Simulation summary

When the reaction Zr* + 4 F* + 3 HI(g) → Zr vacancy + ZrFI3(g) + 3 HF(g) at a top Zr atom (originally bonded to 6 F) on amorphous ZrF4 (1.39 nm² cell) is calculated with rev-vdW-DF2//r²SCAN+rVV10 (remark: r2SCAN+rVV10 missed its lab check on which materials etch; one site of one small amorphous model), the overall reaction energy, normalized per atom removed is 3.43 eV.

We ran r²SCAN+rVV10 on a shorted capacitor of wurtzite AlN (0001) between W(110) electrodes (8 cation planes thick, bcc W strained to fit the film, abrupt single-domain model, polarized from bottom to top, with one N vacancy in the outermost layer at the bottom interface, one per 42 Å², neutral cell, planes counted from the interface that the polarization points away from) (remark: not checked against measurements) and found that its defect-induced band shift in cation layer 7 with respect to the Fermi level is -0.01 eV and its defect-induced band shift in cation layer 8 with respect to the Fermi level is 0.01 eV.